We ran DFT (PBEsol) on Mo2As2P (Cm, monoclinic) and found that its ΔE_f is -0.37 eV atom⁻¹.
When K2TiN2 (P-3m1, trigonal) is calculated with WC (remark: doubtful: it includes the strain energy of another functional's geometry), the ΔE_f is -0.50 eV atom⁻¹.
When TaSn3S6Se2 (Pm, monoclinic) is calculated with DFT-LDA (remark: doubtful: it includes the strain energy of another functional's geometry), the ΔE_f is -0.70 eV atom⁻¹.
When CaCu2S2 (P-3m1, trigonal) is calculated with HSE06 hybrid DFT, the ΔE_f is -1.12 eV atom⁻¹.